Computed values

formula  case  method  Si-C distance (bond to the leaving group) [Å]  magnitude of the imaginary frequency [cm-1]  Si-O distance (forming bond) [Å]  angle between the forming bond and the bond to the leaving group [degrees]
first transition state in the aqueous cleavage of the Si-C bond of SiF3-CH3 (a cluster model of a low-k organosilicate) by OH⁻  2 further explicit waters, etchant at 1 mol/L, associative path; at this point: Si-O forms and H transfer  B3LYP-D4/C-PCM  1.820  58  2.970  81